DFT results

MEAM (force field) run on CoCu (P3m1), under biaxial strain of -0.75% in the (0001) plane finished: E_strain = 1.281 meV/atom, average in-plane normal stress (+ tensile, − compressive) = -2.423 GPa
GGA-PBEsol run on NbAs (I41md), +3.6% uniaxial strain along [001] finished: E_strain = 10.47 meV/atom, uniaxial stress σ (positive in tension) = 5.464 GPa
RPBE run on ferroelectric orthorhombic HfO₂, -3.6% biaxial strain parallel to (001), zero out-of-plane strain finished: E_strain = 49.65 meV/atom, average in-plane normal stress (+ tensile, − compressive) = -20.79 GPa
DFT-LDA run on ordered Zn₀.₅Cd₀.₅Te (P4̄m2), under biaxial strain of +3.6% in the (001) plane finished: E_strain = 12.04 meV/atom, average in-plane normal stress (+ tensile, − compressive) = 1.806 GPa
GGA-PBE run on SnGeSi₁₀ (Cm), under biaxial strain of -3% in the (100) plane finished: E_strain = 25.02 meV/atom, average in-plane normal stress (+ tensile, − compressive) = -6.336 GPa
rigid-ion Morse (force field) run on ordered Mg₀.₂₅Zn₀.₇₅O (P3m1), +0.8% uniaxial strain parallel to [11̄00] finished: E_strain = 0.229 meV/atom, uniaxial stress σ (positive in tension) = 0.783 GPa
DFT-LDA run on CaHgOS (P6₃mc), under biaxial strain of -0.8% in the (0001) plane finished: E_strain = 0.923 meV/atom, average in-plane normal stress (+ tensile, − compressive) = -0.970 GPa
SevenNet-0 (machine-learned potential) run on Ti3Pb (P63/mmc), +2.4% biaxial strain in the (0001) plane finished: E_strain = 7.832 meV/atom, average in-plane normal stress (+ tensile, − compressive) = 2.689 GPa
RPBE run on rhombohedral BaTiO₃, under biaxial strain of +1.6% in the (101̄0) plane finished: E_strain = 1.253 meV/atom, average in-plane normal stress (+ tensile, − compressive) = 1.029 GPa
SevenNet-l3i5 (machine-learned potential) run on Ge₁₃Si (R3m), +3% biaxial strain parallel to (101̄0), zero out-of-plane strain finished: E_strain = 17.36 meV/atom, average in-plane normal stress (+ tensile, − compressive) = 3.653 GPa
EAM (force field) run on ordered Zr₀.₅Ti₀.₅Cu (P4mm), under biaxial strain of -0.5% in the (001) plane finished: E_strain = 0.203 meV/atom, average in-plane normal stress (+ tensile, − compressive) = -0.420 GPa
PET-OMat-S (machine-learned potential) run on sulvanite-type Cu₃TaSe₄, -1% uniaxial strain parallel to [111] finished: E_strain = 0.283 meV/atom, uniaxial stress σ (positive in tension) = -0.392 GPa
DFT-LDA run on WZ InAs, under biaxial strain of -1.5% in the (0001) plane finished: E_strain = 5.195 meV/atom, average in-plane normal stress (+ tensile, − compressive) = -1.985 GPa
GGA-PBE run on HgAs₂O₆ (P3̄1m), +2.25% biaxial strain parallel to (0001), zero out-of-plane strain finished: E_strain = 13.96 meV/atom, average in-plane normal stress (+ tensile, − compressive) = 7.956 GPa
GGA-PBEsol run on ordered Cd₀.₅Zn₀.₅In₂O₄ (F4̄3m), -0.75% uniaxial strain parallel to [001] finished: E_strain = 0.225 meV/atom, uniaxial stress σ (positive in tension) = -0.725 GPa
MACE-MPA-0 (machine-learned potential) run on ordered Sn₀.₇₅Si₀.₂₅O₂ (Cmmm), under biaxial strain of +3% in the (100) plane finished: E_strain = 26.69 meV/atom, average in-plane normal stress (+ tensile, − compressive) = 11.98 GPa
GGA-PBEsol run on ordered W₀.₅Mo₀.₅Si₂ (P2), under biaxial strain of -1% in the (001) plane finished: E_strain = 4.621 meV/atom, average in-plane normal stress (+ tensile, − compressive) = -5.513 GPa
GGA-PBEsol run on CuPt-ordered GaP₀.₅As₀.₅, under biaxial strain of -1% in the (0001) plane finished: E_strain = 2.613 meV/atom, average in-plane normal stress (+ tensile, − compressive) = -1.849 GPa
SevenNet-0 (machine-learned potential) run on Ta₆Mo (C2/m), +2% uniaxial strain parallel to [010] finished: E_strain = 1.700 meV/atom, uniaxial stress σ (positive in tension) = 1.492 GPa
DFT-LDA run on ordered Hg₀.₇₅Zn₀.₂₅Te (P4̄m2), under biaxial strain of +1.2% in the (001) plane finished: E_strain = 1.289 meV/atom, average in-plane normal stress (+ tensile, − compressive) = 0.544 GPa
PET-OMAD-S (machine-learned potential) run on Y2Sc4AlN7 (Imm2), +3% uniaxial strain along [100] finished: E_strain = 11.04 meV/atom, uniaxial stress σ (positive in tension) = 9.873 GPa
GGA-PBEsol run on ordered LiTa₀.₅Nb₀.₅O₃ (R3), under biaxial strain of +0.75% in the (101̄0) plane finished: E_strain = 0.380 meV/atom, average in-plane normal stress (+ tensile, − compressive) = 1.087 GPa
MACE-MPA-0 (machine-learned potential) run on V3Sb2 (R-3m), -1% biaxial strain in the (0001) plane finished: E_strain = 2.388 meV/atom, average in-plane normal stress (+ tensile, − compressive) = -2.191 GPa
GGA-PBEsol run on 2H-AgCoO2 (P63/mmc), +0.75% biaxial strain in the (0001) plane finished: E_strain = 1.263 meV/atom, average in-plane normal stress (+ tensile, − compressive) = 2.490 GPa